{"compound": "WCo2Al", "space_group": "Fm-3m", "system": "opposite spins on successive (111) layers", "method": "DFT-LDA", "net magnetization [μ_B/atom]": 0.00}
{"compound": "BiScO3", "space_group": "R3c", "method": "GGA-PBE", "remark": "doubtful", "hole effective mass mh* harmonically averaged over directions [m_e]": 2.314}
{"compound": "BiRu2AsO6", "space_group": "R3", "system": "P = 6 GPa", "method": "GGA-PBEsol", "computed energy gap [eV]": 0.00}
{"compound": "NbTeF2", "space_group": "P4/mmm", "system": "+3.6% biaxial strain in the (001) plane", "method": "r²SCAN", "cell volume per atom [Å3/atom]": 23.9}